First-principles data

1. amorphous InGaZnO₄ generated with a cooling rate of 3 K/ps, O atom (bonded to 3 In and 1 Ga; 3.86 Å from the defect) at an O vacancy (charge 0; the missing O was bonded to 2 In, 1 Ga and 1 Zn; nearest metals Zn at 1.5 Å, In at 1.9 Å, Ga at 2.1 Å, In at 3.0 Å and Ga at 3.6 Å): r2SCAN meta-GGA (remark: not checked against measurements; a learned potential made the glass; includes a lasting rearrangement of the glass; with the core hole its sign may differ) initial-state contribution to the O 1s binding energy shift from the average over O atoms in the defect-free film -0.01 eV, O 1s binding energy shift without final-state effects, relative to the same atom in the absence of the defect -0.06 eV
2. amorphous In-Ga-Zn oxide (In:Ga:Zn = 3:1:2), O atom (neighbours In at 2.08 Å (which has 5 O), In at 2.10 Å (5 O), In at 2.16 Å (5 O)), defect-free, quenched sample 1: r2SCAN meta-GGA (remark: not checked against measurements; a learned potential made the glass) initial-state contribution to the O 1s binding energy shift from the average over O atoms in the defect-free film -0.08 eV
3. amorphous In-Ga-Zn-O (In:Ga:Zn = 2:1:2), O atom (bonded to 2 In, 1 Ga and 1 Zn; 2.35 Å from the defect) at interstitial H (charge -1; as a hydroxyl; nearest metals Zn at 2.5 Å, In at 2.7 Å, Ga at 2.7 Å, Ga at 2.9 Å and Ga at 3.0 Å): r2SCAN meta-GGA (remark: not checked against measurements; a learned potential made the glass; it may ionize in a larger cell; metals trap two of the electrons, and in HSE06 such forms are almost never as stable as charge +1; includes a lasting rearrangement of the glass; without the cell's charged background, about 0.2 eV higher per unit of positive charge; with the core hole its sign may differ) initial-state contribution to the O 1s binding energy shift from the average over O atoms in the defect-free film 0.12 eV, O 1s binding energy shift without final-state effects, relative to the same atom in the absence of the defect -0.12 eV
4. amorphous In-Ga-Zn-O (In:Ga:Zn = 10:1:1), O atom (bonded to 3 In and 1 Zn; 3.44 Å from the defect) at interstitial H (charge +1; as a hydroxyl; nearest metals Zn at 2.2 Å, In at 2.6 Å, In at 2.7 Å, In at 2.8 Å and In at 2.9 Å): r2SCAN meta-GGA (remark: not checked against measurements; a learned potential made the glass; without the cell's charged background, about 0.2 eV higher per unit of positive charge; with the core hole its sign may differ) initial-state contribution to the O 1s binding energy shift from the average over O atoms in the defect-free film 0.08 eV, O 1s binding energy shift without final-state effects, relative to the same atom in the absence of the defect 0.22 eV